* oxygen interstitial (O_i) in amorphous In-Zn oxide with In:Zn = 5:1, at a site where it rests at charge 0 as a peroxide ion, with O bonded to In at 2.11 Å, In at 2.27 Å, and O bonded to Zn at 2.15 Å, In at 2.23 Å, In at 2.23 Å, Fermi level at the conduction band minimum, against ½O2: HSE (remark: a learned potential made the glass; not checked against measurements, and a related check on crystals missed; one site in one model) E^f (q = 0) 0.45 eV, E^f (q = -2) -0.13 eV
* amorphous SiO2 with 4.1 OH/nm², reaction O-H* + O-Si(SiCl3)Cl2* → (O)2Si(SiCl3)Cl* + HCl (later ligand exchange; following O-H* + Si2Cl6 → O-Si(SiCl3)Cl2* + HCl; the grafted Si is bonded to one O of the surface; SiCl3 = trichlorosilyl), 1.45 nm² cell: transition-state theory on ωB97M-V//r²SCAN+rVV10 (remark: r2SCAN+rVV10 missed its lab check on barriers; may be largely strain; one patch of a glass that a learned potential made) log10 of the rate constant in s⁻¹ at 100 °C -10.5, log10 of the rate constant in s⁻¹ at 200 °C -5.8, log10 of the rate constant in s⁻¹ at 300 °C -2.7, log10 of the rate constant in s⁻¹ at 400 °C -0.6
* amorphous In-Ga-Zn-O (In:Ga:Zn = 3:1:2), Ga atom (bonded to 4 O; 3.46 Å from the defect) at an O vacancy holding one H (charge +1; as H on metal; the missing O was bonded to 3 In; nearest metals In at 2.0 Å, In at 2.0 Å, In at 2.2 Å, Ga at 3.5 Å and Zn at 3.7 Å): r²SCAN (remark: such values missed their lab check; a learned potential made the glass) C_Q(⁷¹Ga) -12.5 MHz, EFG tensor asymmetry 0.68
* zb-AlN:Gd with Gd on 25% of cation sites, stress-free, one quasi-random Al36Gd12N48 cell: r²SCAN+rVV10 cell volume per cation 24.26 Å^3
* adsorbate-free GaAs(110), reaction AsH3(g) → AsH2* + H* (dissociative adsorption; AsH2 goes to the Ga atom and H to the As atom) at two top atoms that surface each other across a trough (bare Ga and bare As), 1.35 nm² cell: transition-state theory on r²SCAN+rVV10 (remark: this method missed its lab check on barriers) decadic logarithm of the rate per available site in 1/s, from the gas phase over the barrier, at 1 Torr and 400 °C 3.8, decadic logarithm of the rate per available site in 1/s, from the gas phase over the barrier, at 1 Torr and 550 °C 3.6, decadic logarithm of the rate per available site in 1/s, from the gas phase over the barrier, at 1 Torr and 700 °C 3.5, log10 k_ads→TS (k in s⁻¹) at 400 °C 9.6, log10 k_ads→TS (k in s⁻¹) at 550 °C 10.1, log10 k_ads→TS (k in s⁻¹) at 700 °C 10.4
* gaseous HfCp2F2: PBE0-D3(BJ) r_min(Hf–C), centre to ligand 2.505 Å, longest Hf-C bond length, centre to ligand 2.527 Å, Hf-F bond distance, center to ligand 1.930 Å, q_IAO of the central Hf 1.60 e, q_Bader(Hf), central atom 2.48 e
* aqueous oxidation of the Si-Si bond of SiH(GeH3)2-SiH3 (a cluster model of SiGe) by peracetic acid, 3 further explicit waters, etchant at 1 mol/L, one-step oxidation: ωB97M-V/SMD//B3LYP-D4 (remark: this method missed its lab check) Δ‡G at 25 °C (greatest increase from the reactants or any preceding local minimum) 114.6 kJ/mol, log10(k_Eyring/s⁻¹) per bond at 25 °C with 1 mol/L etchant -7.3, per-bond log_10(k_TST/L mol⁻¹ s⁻¹) at 25 °C in the dilute limit -7.3
* isolated Rh adatom on H-passivated Si(111) with one H per top-layer Si atom: GGA-PBEsol (remark: the same calculation in r2SCAN+rVV10 missed its lab check on barriers; it lies within the top layers, so is no ordinary adatom) lowest-barrier direction's hop activation energy 1.227 eV
* clean AlN(0001)-2×2 with Al adatoms, neutral Ga atom on Al's site, 1.00 nm² cell: HSE06-D3(BJ)//r²SCAN+rVV10 (remark: its k-points omit Γ, so the gap may be too wide) calculated gap of the thin slab with its surface states (with Ga in the fifth atomic layer) 1.87 eV, highest occupied level of the slab (with Ga in the fifth atomic layer, relative to vacuum) -4.66 eV, lowest unoccupied level of the slab (with Ga in the fifth atomic layer, relative to vacuum) -2.79 eV
* an N dangling bond (backed by three Ga) near the interface of Si3N4 on the polar faces of Al0.25Ga0.75N, 0.9 Å into the Al0.25Ga0.75N from interface 2, the N face, (000-1), of Al0.25Ga0.75N against Si3N4, total charge 0, reaction: N-H + H′2 → N-H′ + HH′: r²SCAN+rVV10 (remark: one path at one site in one model; an end point may not be fully relaxed; the path dips below its end; not checked against measurements) ΔE of the final state (reference: passivated site alone at q = 0 and free H2) 0.72 eV
* the first intermediate in the aqueous cleavage of the Ge-Si bond of Ge(SiH3)F2-SiH3 (a cluster model of SiGe) by F⁻, 3 further explicit waters, etchant at 1 mol/L, associative path; at this point: adduct: ωB97M-V/SMD//B3LYP-D4 Ge–Si(leaving group) Wiberg bond index 0.94, intrinsic atomic orbital partial charge on the central germanium atom 0.96 e, IAO charge on the leaving Si 0.42 e
* clean Si(001)-2×1, with its top layer of P, neutral Ge atom on Si's site, 2.36 nm² cell: rev-vdW-DF2//r²SCAN+rVV10 (remark: r2SCAN+rVV10 missed its lab check) segregation energy from the ninth to the second atomic layer, negative if favourable -0.02 eV, segregation energy to the 3rd atomic layer from the 9th, between the dimer rows (negative = energetically favored) -0.09 eV, segregation energy from the ninth to the third atomic layer (under a dimer row), negative if favourable 0.07 eV, E_seg, 9th → 4th layer, between dimer rows (negative if favorable) -0.07 eV, E_seg, 9th → 4th layer, under a dimer row (negative if favorable) 0.06 eV, ΔE(9→6), negative when favorable 0.00 eV
* SiOCN glass (H atomic fraction 11%, model stoichiometry Si40O40N18C10H14), reaction Si-N + H2O → Si-OH + H-N of one molecule with one Si-N bond, at one 1.73 Å bond picked for a low transition state, with the attacked Si bonded to 2 O, 1 N and 1 C, and the leaving N to 3 Si at angles of 107° and 135° to the bond: PBE0-D3(BJ) on r²SCAN+rVV10 geometries (remark: the glass is a bond-switching model) calculated HOMO–LUMO gap at Γ of the initial molecule-free cell 6.67 eV, calculated cell bandgap at the Γ point with the molecule adjacent, prior to reaction 6.66 eV
* defect complex V_O + 2 F near the heterointerface of an amorphous Al2O3 film on amorphous InGaZnO4, 0.2 Å into the amorphous InGaZnO4 from interface 1: HSE (remark: one site in one model) net magnetic moment (spin only) in charge state 0 0.00 μB
* CO* on Co(0001), 0.85 nm² cell: rev-vdW-DF2 (remark: the surface itself rearranges; a forced packing, past saturation) work function Φ at 16.5 nm⁻² 7.38 eV, mean atoms-in-molecules (Bader) net charge per adsorbate at 16.5 per square nanometre -0.27 e
* oxygen vacancy with incorporated hydrogen near the interface between amorphous Al2O3 and the amorphous InGaZn4O7 beneath it, 1.9 Å into the amorphous Al2O3 from interface 1: HSE (remark: one site in one model; the passivant doesn't stay bonded at the defect) net magnetic moment (spin only) in charge state +3 0.00 μB, shortest bond length of the H atom, to O, charge state +3 0.987 Å, IAO atomic charge of H for the defect in charge state +3 0.38 e
* baddeleyite (zirconia), chromium-for-zirconium substitution (Cr(Zr)), in its lowest form at each charge: DD-r²SCAN (remark: the supercell may bias an open shell's anisotropy; not checked against measurements) minimum principal component of the elastic dipole tensor, charge state -2, Fermi level at the valence band maximum (positive for expansion) -0.5 eV, middle eigenvalue of the elastic dipole tensor, charge state -2, EF at the valence band maximum (positive for lattice expansion) 4.4 eV, elastic dipole tensor, max. principal value (q = -2, EF at VBM, > 0 for expansion) 10.4 eV
* wurtzite-structure Al0.75Sc0.25N containing 2.08 at.% magnesium and 2.08 at.% silicon relative to total cations, stress-free, one quasi-random Al34Sc12SiMgN48 cell: GGA-PBEsol low-frequency dielectric constant for E ⊥ c, clamped cell 9.62, ε∥(0) for E ∥ c at fixed strain 12.75
* bare Mo(110) substrate, ordered monolayer of the amine C6H7N (R-NH2 → RNH2*, R = phenyl), 3.58 molecules per nm², 1 per cell: rev-vdW-DF2 (remark: this kind of calculation missed its lab check) monolayer thickness (top atom of the uncoated surface to top atom of the molecules, excluding H) 4.1 Å
* bare AlN(10-10) surface, O atom (in OH; bonded to H, and to Al of the surface) of reacted H2O (split into OH (on Al) and H (on N)), coverage 1.08 per nm²: PBEsol ΔSCF on r²SCAN+rVV10 geometries (remark: its lab check passed, but had no case like this; other products may be lower) O 1s core ionization energy (relative to the vacuum level of the surface with no adsorbate, calibrated using one experimental peak) 535.69 eV
* gaseous CrI2⁺, sextet, rearranged, cation of: chromium diiodide: B2GP-PLYP-D3(BJ)//ωB97X-D3(BJ) (remark: the quartet is spin-contaminated, so the true gap may differ much) ΔEel(sextet → quartet) 0.16 eV
* amorphous Al2O3 with 7.2 OH/nm², Hf(NO3)4 adsorbed, 1.11 nm² cell: ωB97M-V//r²SCAN+rVV10 (remark: not checked against measurements; includes a surface proton's move; one patch of a glass that a learned potential made; the slab has a lower form) non-dissociative adsorption energy (negative if bound) -2.39 eV
* the reaction Ru(PhEt)(chd)* → Ru(PhEt)* + chd* on Ru(0001) precovered with 5.0 O per nm², 1.59 nm² cell, PhEt: ethylbenzene, chd: 1,3-cyclohexadiene: harmonic transition-state theory on RPBE//rev-vdW-DF2 (remark: DFT didn't follow the whole path; may be too fast, as any rise to the separated fragments isn't counted; the reactant is unbound in this method, so this means little) log10(kf/s⁻¹) at 200 °C -31.0, log10(kf/s⁻¹) at 300 °C -23.1, log10(kf/s⁻¹) at 400 °C -17.5
* O segregant at the Ta-terminated Rh(111)/WC-type TaN(0001) coincidence interface, one solute atom per 1.00 nm², matched at 16:13 surface cells, rotated by 13.9°, TaN strained by 1.5% and 1.5%: RPBE (remark: the same calculation in r2SCAN missed its lab check; an idealized interface, with no sites tried inside the TaN; the conductor would break within itself first) ΔW_sep per solute atom (Rice-Wang), solute on the TaN fracture surface, negative for embrittlement -3.06 eV
* rutile TiO2 (space group P42/mnm), vacancy of O, charge +2: r²SCAN ⟨q_Bader⟩ over 2 Ti atoms at 2.2 Å from the defect centre 2.27 e, Bader charge of one Ti atom 2.3 Å from the defect center 2.27 e, Bader charge of one O atom 2.4 Å from the defect center -1.20 e, ⟨q_Bader⟩ over 8 O atoms at 2.7 Å from the defect centre -1.18 e, ⟨q_Bader⟩ over 2 O atoms at 2.9 Å from the defect centre -1.16 e, ⟨q_Bader⟩ over 2 O atoms at 3.3 Å from the defect centre -1.16 e
* bulk SiGe (F-43m) in which C substitutes for 6.25% of the Si (N_C = 1.5×10²¹ cm⁻³), ordered alloy, periodic array of neutral dopants, at the undoped r2SCAN lattice, no spin-orbit coupling: r²SCAN (remark: not checked against measurements; other states lie between the host-like edges) calculated doped-supercell band gap (filled to empty bands, sampled k-points) 0.482 eV
* interstitial oxygen in amorphous In2O3, at a site where it rests at charge 0 as a peroxide ion, with O bonded to In at 2.20 Å, In at 2.49 Å, In at 2.58 Å, In at 2.65 Å, and O bonded to In at 2.21 Å, In at 2.27 Å, In at 2.31 Å: r²SCAN (remark: a learned potential made the glass; not checked against measurements, and a related check on crystals missed; a single hole may be bound too weakly; one site in one model) correlation energy U -0.69 eV
* platinum interstitial in amorphous Ti42C17N41, relaxed from the largest voids, mean over sites: r²SCAN (remark: a learned potential made the glass) electrons lost by Pt at its resting site (Bader analysis) -0.26 e, volume assigned to platinum at rest by Bader partitioning of the charge density 20.7 Å^3, Pt magmom, relaxed site 0.0 μB, nearest-neighbour distance from Pt at its equilibrium position 2.04 Å
* polar dissociation of an isolated InHCl2 molecule to InHCl⁺ and Cl⁻ by electron impact: ωB97M-V//ωB97X-D3(BJ) (remark: not checked against measurements) 0 K thermochemical limit for the reaction 7.72 eV
* (10-14) surface of NiCl2, reaction Ni(OCH3)* + Cl* → Ni vacancy + NiCl(OCH3)(g) at a top Ni atom (originally bonded to 5 Cl), 1.44 nm² cell: RPBE//r²SCAN+rVV10 (remark: not checked against measurements) desorption energy (E_des) of the etch product 1.27 eV
* amorphous In-Ga oxide (In:Ga = 2:1), O atom (bonded to 3 In and 1 Ga; to 4 In without the defect; 2.70 Å from the defect) at interstitial H (charge -1; as H on metal; nearest metals In at 1.9 Å, In at 1.9 Å, In at 2.8 Å, In at 3.0 Å and In at 3.3 Å): LAK on r²SCAN geometries (remark: such values missed their lab check; a learned potential made the glass; usually not the lowest form at this charge; includes a lasting rearrangement of the glass) ¹⁷O QCC (C_Q) -1.68 MHz
* gas-phase reaction Si(OCH3)3(CH2CH2CH3) + Si(OH)2(OSiH3)2 → Si(OCH3)2(CH2CH2CH3)(OSi(OH)(OSiH3)2) + CH3OH, second reactant: a molecular model of a geminal silanol; surface modeled: silica: ωB97X-D3(BJ) first reactant's reacting Si–O bond length 1.64 Å, Mayer bond order of the first reactant's reacting silicon–oxygen bond 1.21, Si Hirshfeld charge (first reactant) 0.51 e, d(H–O) of the reacting bond in the second reactant 0.96 Å, Mayer bond order in reactant 2 of the H–O bond involved in the reaction 0.93